Simulation summary

| crystal | symmetry | system | method | remark | result |
|---|---|---|---|---|---|
| (0001) face of 4H-SiC with one hydrogen atom bonded to every surface silicon atom | - | etch step (*C)Si(OH)3 + H2O(g) → *CH + Si(OH)4(g) (H2O breaking the last Si-C back bond; once the site has reacted with 2 H2O), lateral cell size: 0.98 nm² | r2SCAN+rVV10 | on the hexagonally stacked one of this polytype's two terraces; so low a frequency is only rough | ν_imag(TS) (lower bound) 98 cm-1 |
| wurtzite ZnO | P63mc | Ag on Zn's site next to N on O's site, charge +1, spin 1/2, about Cs symmetry, nucleus: O with 4 Zn at 1.93 to 2.03 Å, 4.8 Å from the atom with the most spin | HSE06 | this charge is never the stable one; the ground state is unsure | integrated p spin density inside the atomic PAW sphere -0.023 electrons |
| NbN | P-6m2 | Au on Nb's site | optB86b-vdW on r2SCAN geometries | not checked against measurements | solution energy of Au relative to bulk Au and bulk Nb 5.40 eV |
| beta-trisilicon tetranitride | P6_3/m | S at the N position (S_{N}), N site at Wyckoff position 2c (3-fold axis), -1 charge state, defect density 1e20 cm⁻³, RTA at 300 K, excluding phonon scattering by free electrons or holes | r2SCAN + T-matrix and Boltzmann transport | this method missed its lab check on dopants that give free carriers; the defect's scattering is probably a little low; this method makes the pure crystal's conductivity far too high | frequency at which the cumulative κL reaches 50% of its total 3.2 THz; mean free path below which phonons carry 50% of the heat 470 nm |
| aminated monoclinic HfO2(001) with 3.8 bridging NH2 and 3.8 bridging OH per nm² | - | band of the scissor of NH2 bonded to two Hf (one mode per cell) at the reacting site before the step N-H* + SiMe3(NMe2) → N-SiMe3* + HNMe2, slab model with a cell area of 1.1 nm² | PBEsol | not checked against measurements | integrated IR absorption intensity per cell, polarised along the surface normal 24 km/mol |
| gas-phase ligand exchange between RhHF5 and AlH3 to form RhH2F4 and AlH2F | - | - | r2SCAN-D4//ωB97X-D3(BJ) | not checked against measurements; a species has a lower, rearranged form; a species is a high-lying quartet, not what would really form | reaction enthalpy ΔHr (298 K) -188.3 kJ/mol |
| amorphous SiO2 surface with 1.4 free OH/nm² | - | etch step (*O)SiF3 + HCl(g) → *OH + SiClF3(g) (HCl breaking the last Si-O back bond; once the site has reacted with 2 HF), at the Si atom initially coordinated to three F at 1.56, 1.57 and 1.58 Å and one O at 1.59 Å, breaking the 1.59 Å bond, 1.45 nm² supercell | transition-state theory on HSE06-D3(BJ)//r2SCAN+rVV10 with a CCSD(T) cluster correction | r2SCAN+rVV10 missed its lab check on barriers; one patch of a glass that a learned potential made; one site of one small amorphous model; the surface is metastable, as it has a lower form | base-10 logarithm of the reaction rate in s⁻¹ per unoccupied site, starting from the gaseous reactant at 1 Torr and 25 °C -20.3; base-10 logarithm of the reaction rate in s⁻¹ per unoccupied site, starting from the gaseous reactant at 1 Torr and 250 °C -10.8; base-10 logarithm of the reaction rate in s⁻¹ per unoccupied site, starting from the gaseous reactant at 1 Torr and 600 °C -5.6; log10 of the forward rate constant (s⁻¹) at 25 °C, starting from the adsorbed reactant -14.0; log10 of the forward rate constant (s⁻¹) at 250 °C, starting from the adsorbed reactant -3.3 |
| gas-phase reaction Mo(N(CH3)2)4 + cyclo[NHSiH2NHSiH2] → Mo(cyclo[NSiH2NHSiH2])(N(CH3)2)3 + HN(CH3)2 | - | second reactant: a molecular model of a silazane ring of two Si; surface modeled: silicon nitride | ωB97M-V//ωB97X-D3(BJ) | not checked against measurements; a structure keeps a stray imaginary mode | H(TS) − H(separated reactants) at 298 K on the singlet (S = 0) surface 42.8 kJ/mol |
| amorphous InGaZnO4 with a surface OH density of 6.9 nm⁻² | - | C atom (bonded to 3 C) of intact adsorbed Pt(MeCp)Me3, surface coverage 0.86 nm⁻² | r2SCAN ΔSCF on r2SCAN+rVV10 geometries | its lab check passed, but had no case like this; one small patch, and a learned potential made the glass; the surface is metastable, as it has a lower form; partly dissociated, with a bond stretched by over 18%; a bond of the surface opens | C 1s core-level binding energy (CLBE, from the surface's pre-adsorption vacuum level, aligned to one measured peak) 288.88 eV |
| amorphous In-Ga-Zn oxide (In:Ga:Zn = 5:1:6) | - | O atom (neighbours Zn at 2.03 Å (which has 5 O), In at 2.06 Å (5 O), In at 2.14 Å (5 O), In at 2.34 Å (6 O)), defect-free, quenched sample 5, 1 eV broadening, energy scale calibrated to ZnO's measured peak | LAK with a full core hole on r2SCAN geometries | such values missed their lab check; a learned potential made the glass | onset energy of the oxygen K-edge NEXAFS spectrum at the 0.25 Mb level 531.65 eV; spectral centroid Ec of the oxygen K-edge absorption in the range 528 to 548 eV 538.24 eV; O K-edge NEXAFS peak position (1st of 3) 534.3 eV; O K-edge absorption peak energy (2nd of 3 peaks) 538.7 eV; oxygen K-edge NEXAFS peak position (3rd peak out of 3) 547.0 eV |
| Ru(C6H6)(chd) adsorbed on Ru(10-15) precovered with 5.9 NH per nm² | - | 1.69 nm² cell, chd: 1,3-cyclohexadiene | rev-vdW-DF2 | this method missed its lab check on clean surfaces; the layer rearranges into a higher form than its reference, and a lower one may exist; the search may have missed a lower arrangement of the layer | binding energy to the surface (negative if bound) -2.08 eV |
| Zn at the Ru(0001)/Ta-terminated WC-type TaN(0001) coincidence interface | - | A = 1.01 nm² per solute, coincidence lattice of 16:13 surface meshes, azimuthal rotation 13.9°, TaN strained by 2.2% and 2.2% | r2SCAN | this method missed its lab check; an idealized interface, with no sites tried inside the TaN; the host has moments that may be an artifact; the conductor would break within itself first | Rice-Wang change in cleavage work per impurity atom (negative when embrittling), impurity left on the TaN side of the cleaved interface -0.69 eV; W_sep(segregated) − W_sep(clean) per unit area, solute on the TaN fracture surface -0.11 J m-2 |
| single copper adatom on Al(111) whose surface layer is a quarter Pd | - | - | RPBE | the same calculation in r2SCAN+rVV10 missed its lab check on metal adatoms; a lower site may have been missed; the adatom is metastable, as it's lower once it enters or rearranges the surface; the adatom is partly embedded, or the surface buckles under it; probably depends on the cell's size; the added element's arrangement is assumed | adatom adsorption energy, E_ads = E(slab+atom) − E(slab) − E(atom) -2.624 eV |
| rutile stannic oxide | P4_2/mnm | Fe at the Sn position (Fe_{Sn}), net spin moment: 4 μB for charge 0, 5 μB for charge -1 | HISS | this method missed its lab check | (0/-) thermodynamic transition level above the valence band edge 1.06 eV; (0/-) thermodynamic transition level below the conduction band edge 2.99 eV |
| non-crystalline Ga-Zn oxide of metal composition Ga:Zn = 2:1 | - | O atom (bonded to 2 Ga and 1 Zn; 2.78 Å from the defect) at an O vacancy holding one H (charge +1; as H on metal; the missing O was bonded to 3 Ga; nearest metals Ga at 1.8 Å, Ga at 1.9 Å, Ga at 2.9 Å, Ga at 3.5 Å and Zn at 3.5 Å) | r2SCAN | not checked against measurements; a learned potential made the glass; without the cell's charged background, about 0.2 eV higher per unit of positive charge; with the core hole its sign may differ | initial-state O 1s core-level shift (CLS) from the mean O binding energy in the defect-free film -0.16 eV; ΔEB(O 1s, initial state) with respect to the same site in the defect-free cell 0.21 eV |
| a-HfO2 on a-InGaZnO4 | - | O atom (bonded to 1 Ga at 1.86 Å and 2 Hf at 2.02 to 2.13 Å; 0.7 Å into the amorphous HfO2 from the interface) in a stack | HSE06 ΔSCF | atoms' shifts narrowly missed their lab check; one small model of the interface | O 1s core-electron binding energy shift (ΔCEBE), with the a-HfO2 interior average set to zero 1.08 eV |
| single Zr atom on suspended single-layer 1T-HfSe2 with one V_Se in the top face | - | adsorbed state for incidence from below | r2SCAN+rVV10 | this method missed its lab check | height relative to the layer mid-plane (negative below) -2.26 Å |
| Zr(NMe2)4 adsorbed on bare bixbyite In2O3(111) | - | molecular adsorption, coverage 0.56 nm⁻² | HSE06-D3//r2SCAN+rVV10 | not checked against measurements | ΔE_ads (negative means binding) -3.49 eV |
| β-gallia | C2/m | Li–F complex (Li_{Ga}–F_{O}), charge +1, spin 1, on the Ga site with 4 O at a mean 1.84 Å and the O site with 3 Ga at a mean 1.91 Å, about Cs symmetry, nucleus: Li with 3 O at 1.83 to 1.93 Å and 1 F at 1.88 Å, part of the defect, 1.93 Å from the atom with the most spin | PBEsol on HSE06 geometries | - | contact hyperfine coupling to the lithium-7 nucleus -1.90 MHz; axial component b of the ⁷Li hyperfine tensor (A∥ = A_iso + 2b) -0.90 MHz; CQ(⁷Li) 0.13 MHz; local spin population from Voronoi analysis -0.004 electrons |
| a-In–Ga–Zn–O with cation ratio In:Ga:Zn = 1:1:4 | - | O atom (bonded to 1 In, 1 Ga and 2 Zn; 3.21 Å from the defect) at interstitial H (charge -1; as a hydroxyl; nearest metals Zn at 2.5 Å, Zn at 2.5 Å, In at 2.7 Å, Zn at 2.7 Å and Zn at 2.8 Å) | LAK on r2SCAN geometries | such values missed their lab check; a learned potential made the glass; metals trap two of the electrons, and in HSE06 such forms are almost never as stable as charge +1; includes a lasting rearrangement of the glass; the sign means little, as η is near 1 | ¹⁷O NMR quadrupolar coupling parameter C_Q -2.13 MHz |
| tetragonal InAlP2 | P-4m2 | Nb at the In position (Nb_{In}) | HSE06 | - | nearest-neighbour Nb–P distance, charge state -1 2.48 Å; displacement of Nb from the lattice site in charge state -1 0.03 Å |
| SiH2I2(ads) → SiHI2(ads) + H(ads) over EtCp-precovered (1.9 per nm²) Co/Si-terminated CoSi(100) | - | periodic surface cell of 1.56 square nanometres | r2SCAN+rVV10//rev-vdW-DF2 | not checked against measurements; it may split as it lands; the slab's lower magnetic state isn't used | reaction energy relative to isolated adsorbed species, without coadsorbate interactions 0.05 eV |
| [Sc(C2H5O7P2)(H2O)4] = [Sc(C2H5O7P2)(OH)(H2O)3]⁻ + H⁺ in aqueous solution | - | ligand, in any protonation state: 1-hydroxyethane-1,1-diphosphonate | LC-ωPBE-D3(BJ)/SMD//B3LYP-D4 with no outer waters and a literature proton hydration energy | the same calculation in ωB97M-V/SMD missed its lab check; the method's mean absolute error on like measurements is 4.1 log units | acid dissociation exponent at 25 °C 5.4 |
| reaction SiH3Cl* → SiH3* + Cl* on Si-terminated PtSi(011) (axes b < a < c) precovered with 6.3 Cl per nm² | - | periodic surface cell of 1.58 square nanometres | RPBE//rev-vdW-DF2 | the surface itself rearranges | transition-state energy referenced to the vapor-phase reactant 3.04 eV; transition-state destabilisation relative to the clean surface, both energies referenced to the gas (positive = less stable) 2.16 eV |
| h-boron nitride | P6_3/mmc | vacancy–N complex (V_{B}–N_{B}), at the measured lattice, charge 0, spin 1/2, about Cs symmetry, nucleus: N with 3 N at 1.23 to 1.39 Å, part of the defect, 3.92 Å from the atom with the most spin | PBEsol on HSE06 geometries | - | isotropic ¹⁴N hfcc -0.56 MHz; ¹⁴N anisotropic hyperfine constant b (A∥ = a + 2b) 0.22 MHz; CQ(¹⁴N) 1.73 MHz; local spin population from Voronoi analysis -0.002 electrons |
| wurtzite gallium(III) nitride | P6_3mc | Cd–Cd complex (Cd_{Ga}–Cd_{Ga}), charge +1, spin 3/2, about C1 symmetry, nucleus: N with 2 Ga at 1.90 to 1.91 Å and 2 Cd at 2.14 to 2.17 Å, with the most spin | DD-PBE0 on HSE06 geometries | - | isotropic ¹⁴N hfcc 5.15 MHz; ¹⁴N anisotropic hyperfine constant b (A∥ = a + 2b) 7.27 MHz; CQ(¹⁴N) 3.01 MHz; local spin population from Voronoi analysis 0.540 electrons |
| bare bixbyite Y2O3(111) | - | surface O atom (bonded to 3 Y, and to Hf of the adsorbate; 0.3 Å below the adsorbate-free surface's top heavy atom; one of 3 alike) beside reacted HfCl4 (split into Cl3Hf (on O and Y) and Cl (on Y)), coverage 0.52 per nm² | r2SCAN on r2SCAN+rVV10 geometries | other products may be lower | Bader charge on O in the ground state -1.39 e; Bader charge on core-ionised O, counting the hole's positive charge -0.83 e; spread of the O 1s initial-state shifts across like atoms (highest minus lowest) 0.37 eV |
| gas-phase protolysis Ta((CH3)3CN)(N(CH3)2)3 + N2H4 → Ta((CH3)3CN)(N(CH3)2)2(NH2NH) + HN(CH3)2 | - | - | transition-state theory with Eckart tunneling on ωB97M-V//ωB97X-D3(BJ) | this method missed its lab check on rates | log10(k∞/k_coll) at 100 °C -7.1; log10(k∞/k_coll) at 200 °C -6.9; log10(k∞/k_coll) at 300 °C -6.8; log10(k∞/k_coll) at 400 °C -6.6 |
| non-crystalline Ga-Zn oxide of metal composition Ga:Zn = 1:2 | - | Zn atom (bonded to 5 O; 3.62 Å from the defect) at an O vacancy holding one H (charge -1; as H on metal; the missing O was bonded to 1 Ga and 3 Zn; nearest metals Ga at 1.7 Å, Zn at 1.9 Å, Zn at 2.1 Å, Zn at 2.3 Å and Ga at 3.5 Å) | r2SCAN | not checked against measurements; a learned potential made the glass; metals trap two of the electrons, and in HSE06 such forms are almost never as stable as charge +1; without the cell's charged background, about 0.2 eV higher per unit of positive charge; with the core hole its sign may differ | initial-state Zn 1s core-level shift (CLS) from the mean Zn binding energy in the defect-free film -0.13 eV; ΔEB(Zn 1s, initial state) with respect to the same site in the defect-free cell 0.03 eV |
| hafnon (hafnium orthosilicate) | - | Cu at the Si position (Cu_{Si}) | r2SCAN with HSE06 band edges | this method missed its lab check | most positive thermodynamically stable charge state 1 e; q_min (lowest stable charge state) -3 e |
| bare Pd(111) | - | Cl atom (in ClSi; bonded to Si) of reacted Si2Cl6 (split into Cl3Si (on Pd), 2 × Cl (on Pd) and ClSi (on Pd)), coverage 0.95 per nm² | PBEsol ΔSCF on r2SCAN+rVV10 geometries | its lab check passed, but had no case like this; other products may be lower | Cl 2p3/2 core-level binding energy relative to EF (calibrated against one experimental peak) 199.08 eV |
| bare (100) facet of MgO | - | band of the symmetric C-H stretch of CH3 bonded to Si (2 modes per cell) at the reacting site after the step SiMe3(NMe2) → SiMe3* + NMe2*, slab model with a cell area of 1.4 nm² | r2SCAN+rVV10 | such values missed their lab check in r2SCAN+rVV10; the product may have lower forms | intensity-weighted mean harmonic frequency 3003 cm-1; anharmonic vibrational frequency in the Morse approximation 2874 cm-1; harmonic wavenumber ν̃ of the deuterated analogue (D instead of H) 2159 cm-1 |